Calculated properties

- In vacancy in the interface region of Al2O3 on In-terminated InP(001), 0.2 Å into the InP from interface 1, the upper cation-terminated (001) face of InP against Al2O3, site bonded to 3 O + 2 P: HSE06 (remark: one site in one model; the defect moves or rebonds away from this site; includes a wider rearrangement of the stack; not converged with the cell's size; this method missed its lab check) U_eff (q = 0) -2.26 eV
- clean NiSi(010) (Pnma setting, b the shortest axis), surface Ni atom (bonded to 4 Si, and to Zr of the adsorbate; 0.1 Å below the adsorbate-free surface's top heavy atom) beside intact adsorbed Zr(NMe2)4, areal coverage of 0.44 per square nanometer: PBEsol ΔSCF on r2SCAN+rVV10 geometries (remark: its lab check passed, but had no case like this; the thin slab distorts; the surface is metastable, as it has a lower form; partly dissociated, with a bond stretched by over 18%) Ni 2p3/2 BE shift from the substrate signal -0.60 eV